First-principles data

Task: estimate the HSE06 result for O-site Cl in amorphous In-Ga mixed oxide ([In]:[Ga] = 1:1) (site average) (remark: a learned potential made the glass; not checked against measurements).
Answer: reaction energy of filling the O vacancy (negative if favourable) (from ½Cl2, charge +2 when empty and +1 when filled, Fermi level at the conduction band minimum) -1.80 eV

Task: estimate the ωB97M-V/SMD//B3LYP-D4 with no outer waters result for [TaO(OH)3(H2O)2](aq) + C6H5NO2 ⇌ [TaO(C6H4NO2)(OH)2(H2O)](aq) + 2 H2O (ligand, in any protonation state: picolinate) (remark: not checked against measurements, and ωB97M-V/SMD's mean absolute error on binding constants is 8.1 log units).
Answer: log10 of the equilibrium constant at 25 °C 8.1 and standard Gibbs energy of reaction at 25 °C -46.5 kJ/mol

Task: estimate the r2SCAN result for an O atom (bonded to 4 In; 3.98 Å from the defect) (the higher in shift of 2 such) at an O vacancy holding two H (charge +2; as one H on metal and a hydroxyl; the missing O was bonded to 1 In and 2 Ga; nearest metals Ga at 1.7 Å, Ga at 2.2 Å, In at 2.4 Å, In at 3.2 Å and Ga at 3.4 Å) in amorphous In-Ga mixed oxide with a molar In-to-Ga ratio of 3:1 (remark: not checked against measurements; a learned potential made the glass; includes a lasting rearrangement of the glass; without the cell's charged background, about 0.2 eV higher per unit of positive charge; with the core hole its sign may differ).
Answer: initial-state O 1s binding-energy shift (relative to its element's mean in the defect-free film) 0.18 eV and initial-state O 1s binding-energy shift (relative to the same atom without the defect) 0.06 eV

Q: What does ωB97M-V//ωB97X-D3(BJ) give for the gas-phase dissociative ionization e⁻ + HfF3(OH) → HfF3⁺ + OH + 2 e⁻ (remark: not checked against measurements)?
A: The thermochemical threshold energy at 0 K is 13.80 eV.